Computed values

Bi₃Ra₂SbO₁₂ [C2] by PET-MAD-S 1.6 (machine-learned potential) => incompressibility 73 GPa
Ga₂AlIr₃Sr₃Ba₃ [Cm] by PET-OMat-S (machine-learned potential) => polycrystalline shear modulus in the Voigt-Reuss-Hill approximation 6.78 GPa, Hill Young's modulus EH 17.95 GPa, Γ-point frequency of the computational cell's topmost phonon branch 312.0 cm⁻¹, mixing enthalpy with respect to R3m BaSrIrGa and R3m BaSrIrAl -1.972 meV/atom, Hill-averaged Poisson ratio 0.323, longitudinal wave velocity of the polycrystalline aggregate 2.145 km/s
CuCdSr₄P₂As₂ [Cm] by hybrid DFT (HSE06) (remark: doubtful: it includes the strain energy of another functional's geometry) => mixing enthalpy with respect to Cmc21 Sr₂CuPAs and Cmc21 Sr₂CdPAs 8.511 meV/atom
MnNi2Al3 [P4/mmm], (110) surface, 5.9 Å film by DFT (r2SCAN) => E_vac − EF 4.79 eV